Calculated properties

r²SCAN run on Ca2Pt6Sb (C2/m, No. 12) finished: N(EF) = 0.50 per eV per atom
r²SCAN+rVV10 run on Br6IrKNa (P312, No. 149) finished: N(EF) = 0.51 per eV per atom
r²SCAN+rVV10 run on Bi5MnPr3 (P6_3/mcm, No. 193) finished: N(EF) = 0.37 per eV per atom
r²SCAN run on SbSnZr6 (Amm2, No. 38) finished: N(EF) = 0.67 per eV per atom
r²SCAN run on GaMg2Sr (Cmcm, No. 63) finished: N(EF) = 0.48 per eV per atom
r²SCAN run on Sc2RhIr (Fm-3m) finished: N(EF) = 0.27 per eV per atom
r²SCAN run on CaCo2AsP (I4mm) finished: N(EF) = 0.43 per eV per atom
r²SCAN run on InPdPt2 (P4/mmm, No. 123) finished: N(EF) = 0.84 per eV per atom
r²SCAN run on Al4Au3PdSr2 (P-4m2, No. 115) finished: N(EF) = 0.45 per eV per atom
r²SCAN run on MgTaNi4 (F-43m) finished: N(EF) = 0.88 per eV per atom
r²SCAN run on Al3Ti4 (P6/mmm, No. 191) finished: N(EF) = 0.51 per eV per atom
r²SCAN run on Ti2Ru3Al (P4/mmm) finished: N(EF) = 0.42 per eV per atom